Calculated properties

* CsInC2S6 (space group R-3): PBEsol C13 14.30 GPa, C33 37.36 GPa, C44 4.87 GPa, Poisson's ratio ν_H in the Hill approximation 0.313, longitudinal wave velocity of the polycrystalline aggregate 3.531 km s⁻¹, transverse wave speed c_T in a polycrystalline solid 1.842 km s⁻¹
* cesium telluride (Cs2Te5) (space group C2/m): r2SCAN CBM effective mass 0.31 m_0
* Fr2AsIBr4 (space group I4mm): r2SCAN CBM effective mass 0.94 m_0
* Ba2CN2BrCl (space group Cm): DD-RSH-CAM calculated energy gap 6.59 eV
* ScSnO2 (space group R-3m), on the lattice of InSnO2: SOGGA DOS within ~0.2 eV of E_F 0.114 states/eV per atom
* Mn2GaSi (space group Cmmm): PBEsol volume per atom 11.9 Å3/atom
* La-Rh-Pd compound La2RhPd (space group Amm2): PBEsol DOS within ~0.2 eV of E_F 0.600 states/eV per atom, avg. Fermi velocity v_F 5.079 10⁵ m/s, modulus of rigidity (Hill average) 19.28 GPa, Young's modulus (Voigt–Reuss–Hill average) 53.65 GPa, intraband plasma frequency ω_p (isotropic average) 4.495 eV, product of resistivity and electron mean free path, averaged over directions 13.76 10⁻¹⁶ Ω m²
* vanadium platinum silicide (V2PtSi2) (space group Immm): PBEsol Debye temperature from elastic wave velocities 397.4 K